Computed values

Q: What does r2SCAN+D3(BJ) give for BeMn2O8 [P-3m1, no. 164]?
A: The mean atomic volume is 12 Å³ per atom.